First-principles data

## cesium fluoborate (space group Pnma, no. 62), K$_{\mathrm{Cs}}$ center, on 1 of 4 sublattice sites
r²SCAN results
substitution energy E$_{sub}$: 0.23 eV

## YSc$_2$Zn (space group P4mm, no. 99)
HSEsol results
DOS within ~0.4 eV of E$_F$: 0.991 states/eV per atom

## RhPtO$_2$ (space group R$\bar{3}$m, no. 166)
r²SCAN results
lattice parameter a: 3.004 Å
c-axis lattice parameter: 18.31 Å
D$_{calc}$: 11.49 g/cm3
nearest-neighbor distance averaged over all atoms: 2.008 Å
average bond length from Pt to its 2 closest atoms: 2.001 Å

## Cd$_2$SeTe (space group Pmc2$_1$, no. 26), (010) facet, 7.7 Å thick film
GGA-PBEsol results
conduction band minimum below the vacuum level: 4.25 eV

## MoSiC$_2$ (space group R3m, no. 160), (11$\bar{2}$0) facet, 9.3 Å thick film
r²SCAN results
nearest-neighbor distance averaged over all atoms: 1.894 Å
separation of the film's two opposite outermost atomic planes: 8.034 Å
minimum atomic pair distance r$_{min}$: 1.801 Å

## InGaP$_2$ (space group Cm, no. 8), (010) facet, 8.0 Å thick film
HISS results
theoretical E$_g$^dir: 2.628 eV
measured: bulk Ga0.5In0.5P (alloy, F-43m): band gap 1.9 eV (298 K, direct, disordered, lattice-matched to GaAs, spectroscopic ellipsometry)

## Al$_3$InSe$_4$ (space group Cm, no. 8)
HSE06+D3(BJ) results
remark: doubtful: it includes the strain energy of another functional's geometry
excess enthalpy over a mechanical mixture of R3m InSe and R3m AlSe: 5.619 meV per atom

## Sn$_2$PtS$_6$ (space group C2/m, no. 12), isolated sheet, 1 ML
r2SCAN+rVV10 results
conduction band minimum below the vacuum level: 4.90 eV

## Nb4InTe4Se4 (space group F-43m)
HSE results
theoretical band gap: 0.00 eV

## LaNiSb2 (space group P4/nmm), Al substituting for Ni, 25% Al
PBEsol+DMFT results
largest persistent d-electron local moment in the paramagnet: 0.066 μ_B
maximum instantaneous local moment of a d shell: 0.949 μ_B

## Fe$_4$Al$_3$Si (space group P4/mmm, no. 123), Ge$_{\mathrm{Al}}$ center (14-fold site), on 1 of 12 sublattice sites
optB86b-vdW results
DOS within ~0.4 eV of E$_F$: 0.969 states/eV per atom
spin polarisation near the Fermi level: -31.68 %
total spin magnetic moment of the cell: 4.88 μ_B
max. atomic spin moment m$_s$: 0.628 μ_B

## Sb8Se3 (space group C2/m)
r2SCAN+D3(BJ) results
lattice parameter a: 7.272 Å
lattice parameter b: 4.199 Å
c-axis lattice parameter: 21.17 Å

## Ni8Cu2Au (space group C2/m)
r²SCAN results
remark: doubtful: it includes the strain energy of another functional's geometry
ΔE$_f$: 0.06 eV per atom

## Mg$_3$Pt$_{12}$Ag (space group P4/mmm, no. 123), Zn$_{\mathrm{Mg}}$ center (site 1 of 2), on 1 of 6 sublattice sites
HSE results
DOS within ~0.4 eV of E$_F$: 0.608 states/eV per atom

## Pb$_3$Zn$_2$S$_5$ (space group C2/m, no. 12)
HSE results
theoretical maximum gap around the Fermi energy: 1.303 eV
theoretical HOMO-LUMO energy gap ΔE$_{HL}$: 1.303 eV

## LuCuAs$_2$ (space group P4/nmm, no. 129), (100) facet, 3.8 Å thick film
HSE03 results
remark: doubtful
theoretical E$_g$^dir: 0.620 eV

## MnWN2 (space group P63/mmc), neutral W vacancy, 32-atom cell
LDA results
remark: doubtful
total spin magnetic moment of the cell: 18.41 μ_B

## tungsten diarsenide (space group C2/m, no. 12), Bi$_{\mathrm{As}}$ center (8-fold site), on 1 of 24 sublattice sites
PET-MAD-S 1.6 (machine-learned potential) results
substitution energy E$_{sub}$: 1.45 eV

## MgRh2In (space group P4/mmm), neutral Mg vacancy, 32-atom cell, from the pure elements
r²SCAN results
remark: doubtful
E$_f$: 3.52 eV

## Mg$_6$Ir$_2$Rh, (0001) surface slab, roughly 8 angstroms thick, using the ordered phase's crystallographic axes, outermost magnesium atoms replaced by indium
GGA-PBEsol results
DOS within ~0.2 eV of E$_F$: 0.273 states/eV per atom

## Hf$_2$V$_2$C$_3$ (space group C2/m, no. 12), (001) facet, 14.9 Å thick film
HSE results
magnetic moment: 0.16 μB per atom

## Rb2LiCrI6, (10-10) film, about 14 Å thick (on the ordered crystal's own axes)
r²SCAN results
conduction band minimum below the vacuum level: 4.03 eV

## dimagnesium tricarbide (space group Pnnm, no. 58), Fe$_{\mathrm{Mg}}$ center, on 1 of 16 sublattice sites
HSE results
lattice parameter a: 5.259 Å
lattice parameter b: 6.391 Å
c-axis lattice parameter: 3.709 Å
average distance from the dopant site to its 5 nearest neighbors: 2.238 Å
per-atom volume change ΔV/V$_0$: -0.544 %

## NdRhSi3 (space group I4mm), (100) surface, 4.2 Å film
mBEEF results
magnetic moment: 0.71 μB per atom

## YSc$_3$Al$_2$N$_6$ (space group C2/m, no. 12), neutral Al$_{\mathrm{Sc}}$ center (site 2 of 2), calculated in a cell of 36 atoms
r²SCAN results
avg. 1NN radial relaxation around the defect (+ outward, − inward): -0.110 Å
largest host-atom relaxation distance: 0.183 Å

## B$_4$AsP$_3$ (space group P$\bar{4}$3m, no. 215)
MACE-MPA-0 (machine-learned potential) results
Hill shear modulus: 100.6 GPa
VRH-averaged elastic modulus E: 253.2 GPa
maximum zone-centre phonon frequency ω$_{max}$ of the modelled cell: 612.5 cm^-1
excess enthalpy over a mechanical mixture of F$\bar{4}$3m BP and F$\bar{4}$3m BAs: 7.635 meV per atom
VRH Poisson's ratio: 0.258
Vickers hardness H$_V$ from an empirical formula: 15.19 GPa

## In$_3$BiTe (space group P2$_1$/m, no. 11)
GGA-PBEsol results
bulk elastic modulus: 23 GPa

## NiSeS$_5$F$_2$ (space group P1, no. 1)
r2SCAN+rVV10 results
average electron effective mass: 1.29 m_e

## MnGa2O4 (space group C2/m), (110) surface, 11.5 Å film
GGA-PBEsol results
remark: not the ground state
max. atomic spin moment m$_s$: 4.150 μ_B

## TaMo$_3$S$_7$Se (space group P3m1, no. 156), As$_{\mathrm{Se}}$ center, on 1 of 4 sublattice sites
LDA results
DOS within ~0.4 eV of E$_F$: 0.314 states/eV per atom

## Mn5Fe2Ni3 (space group P4/mmm), (110) surface, 4.0 Å film
HSE results
magnetic moment: 2.93 μB per atom

## Tl$_2$Pb$_2$Se$_3$ (space group C2/m, no. 12), (110) facet, 12.4 Å thick film
r²SCAN results
ionisation energy: 4.69 eV